Computed values

- fluorite-type PtSn2, (111) surface, 11.2 Å film: WC work function 4.1 eV
- fergusonite yttrium niobate, (010) surface, 16.4 Å film: SevenNet-l3i5 (machine-learned potential) surface energy σ 1.0 J/m^2
- Pt (Fm-3m): PBEsol cell length a 3.916 Å, ρ_calc 21.57 g cm⁻³, nearest-neighbor distance averaged over all atoms 2.769 Å, minimum distance between any two atoms 2.769 Å [observed: a = 3.92 Å (cubic), density 21450 kg/m³ (cubic, 293 K)]
- Nb2MoCN2 (No. 187): PBE enthalpy of formation -0.7 eV atom⁻¹
- indium antimonide-I, (110) surface, 11.7 Å film: TPSS ionization potential 4.5 eV [observed: ionisation energy 4.77 eV (single crystal, (110) face, photoelectric threshold)]
- Sn3Se2Te (No. 71), (100) surface, 8.7 Å film: PBE computed VBM–CBM gap 0.4 eV
- ilmenite-type zinc metastannate (No. 148), (0001) surface, 4.7 Å film: PBEsol ionization potential 6.8 eV
- Pb3C2Ge (No. 156), (11-20) surface, 4.0 Å film: r2SCAN CBM depth below vacuum 4.2 eV